Task: estimate the r²SCAN result for the (102) twin boundary in monoclinic HfO2 (remark: not checked against measurements).
Answer: work of separation from the relaxed surface energies of the pristine crystal 2.18 J m-2 and bulk cleavage energy on the grain boundary planes 3.19 J m-2

Task: estimate the r²SCAN result for tin monophosphide (SnP) (space group I4mm) (remark: not checked against measurements).
Answer: resistivity–mean free path product for transport along a, constant-λ approximation 8.97 ×10⁻¹⁶ Ω m², resistivity–mean free path product for transport along c, constant-λ approximation 70.2 ×10⁻¹⁶ Ω m² and directionally averaged resistivity–mean free path product, constant-λ approximation 12.6 ×10⁻¹⁶ Ω m²

Task: estimate the ωB97X-D3(BJ) result for gaseous RuCp(allyl)⁻ (doublet, anion of: (allyl)(cyclopentadienyl)ruthenium).
Answer: ZPVE 4.141 eV

Q: What does PBE0-D3(BJ)//ωB97X-D3(BJ) give for electron-attachment-induced SiCl₃ loss from gas-phase Hf(SiCl₃)Cl₃ giving HfCl₃⁻ (remark: not checked against measurements)?
A: The thermodynamic threshold (T = 0 K) is 1.52 eV.